formula	symmetry	system	functional	remark	formation energy of a pair of neighbouring anti-site defects [eV]
monoclinic Sr₂Bi₂O₂Te₃	C2/m	Bi–Sr antisite pair, charge: 0	r²SCAN+rVV10	-	0.69
chalcopyrite CdGeP₂	-	Cd–Ge antisite pair, charge: 0	DFT (r2SCAN)	-	1.60
tetragonal Sc₁₁Ge₁₀	I4/mmm	Ge–Sc antisite pair, charge: 0	DFT (r2SCAN)	-	0.95
trigonal LaCrTeO₆	P3̄1c	Cr–Te antisite pair, charge: 0	r²SCAN+U	-	2.49
orthorhombic TiSe₅	Cmcm	Se–Ti antisite pair, charge: 0	r²SCAN+rVV10	-	2.49
tetragonal ZrSnTe	P4/nmm	Sn–Te antisite pair, charge: 0	DFT (r2SCAN)	-	1.77
enargite-type Cu₃PS₄	-	P–S antisite pair, charge: 0	DFT (r2SCAN)	-	3.12
cubic YCu₄In	F4̄3m	Cu–In antisite pair, charge: 0	DFT (r2SCAN)	-	1.13
antiperovskite Ba₃SnO	-	Ba–Sn antisite pair, charge: 0	r²SCAN+rVV10	-	6.01
tetragonal AgCuIn₂S₄	I4̄	Ag–Cu antisite pair, charge: 0	DFT (r2SCAN)	-	0.04
orthorhombic Hf₃Co₂Si₃	Cmcm	Co–Si antisite pair, charge: 0	DFT (r2SCAN)	-	1.98
WGe2	Pnma	Ge and W on each other's sites, charge: 0	DFT (r2SCAN)	-	3.88
MnInO3	P63cm	In and Mn on each other's sites, charge: 0	r²SCAN+U	-	1.06
spinel MgSc₂S₄	-	Mg–Sc antisite pair, charge: 0	DFT (r2SCAN)	-	1.01
orthorhombic Sc₂Te₃	Fddd	Sc–Te antisite pair, charge: 0	r²SCAN+rVV10	ends as another defect, in which an exchanged atom lies far from the site that it was given	6.37
rhombohedral Cs₄PbBr₆	-	Cs–Pb antisite pair, charge: 0	r²SCAN+rVV10	-	0.94
ZrAl3-type Pd3In	I4/mmm	In and Pd on each other's sites, charge: 0	DFT (r2SCAN)	-	0.92
roquesite (CuInS₂)	-	Cu–In antisite pair, charge: 0	DFT (r2SCAN)	-	0.99
monoclinic LaS₂	-	La–S antisite pair, charge: 0	DFT (r2SCAN)	ends as another defect, in which an exchanged atom lies far from the site that it was given	6.81
monoclinic Ir₃Si₅	P2₁/c	Ir–Si antisite pair, charge: 0	DFT (r2SCAN)	-	2.64
trigonal Cd₂TeSe	P3m1	Cd–Te antisite pair, charge: 0	r²SCAN+rVV10	ends as another defect, in which an exchanged atom lies far from the site that it was given	3.43
monoclinic VTe₂	C2/m	Te–V antisite pair, charge: 0	r²SCAN+rVV10	ends as another defect, in which an exchanged atom lies far from the site that it was given	3.89
cubic HfZrMnIr	F4̄3m	Hf–Zr antisite pair, charge: 0	DFT (r2SCAN)	-	0.00
rutile-type PdF2	P42/mnm	F and Pd on each other's sites, charge: 0	DFT (r2SCAN)	-	4.41
tetragonal LaPd₂Ga₂	P4/nmm	Ga–Pd antisite pair, charge: 0	DFT (r2SCAN)	-	0.72
monoclinic Fe₂TiO₅	C2/c	Fe–Ti antisite pair, charge: 0	r²SCAN+U	-	0.13
rhombohedral CdZnSe₂	R3m	Cd–Zn antisite pair, charge: 0	r²SCAN+rVV10	-	-0.23
Ir6Sn5B2	P-62m	B and Ir on each other's sites, charge: 0	DFT (r2SCAN)	-	2.86
CsCl-type ScAl	-	Al–Sc antisite pair, charge: 0	DFT (r2SCAN)	-	1.53
tetragonal Nb₂OsB₂	P4/mnc	Nb–Os antisite pair, charge: 0	DFT (r2SCAN)	-	2.07
β-K₂CrO₄	-	Cr–K antisite pair, charge: 0	DFT (r2SCAN)	ends as another defect, in which an exchanged atom lies far from the site that it was given	6.00
monoclinic TlScF₄	C2/c	Sc–Tl antisite pair, charge: 0	DFT (r2SCAN)	-	1.71